We ran GGA-PBEsol on V₃TiC₂Ge₂ in P3m1 (remark: doubtful) and found that its near-Fermi-level density of states (DOS, window half-width ≈ 0.2 eV) is 0.608 states/eV per atom.
When Ba₂GeTe₄ in P2₁/m is calculated with r²SCAN, the heat of formation is -1.2 eV per atom.
We ran PET-MAD-S 1.6 (machine-learned potential) on ZnGa4P4S in R3m and found that its lowest q = 0 optical phonon frequency ν_opt (minus sign if imaginary) is 54.74 cm-1.
We ran PET-OMAD-S (machine-learned potential) on RbMgH₂F in P4/mmm (+1.5% uniaxial strain along [110]) and found that its energy difference ΔE with respect to the unstrained lattice is 0.751 meV atom⁻¹ and its uniaxial normal stress (compression negative) is 1.158 GPa.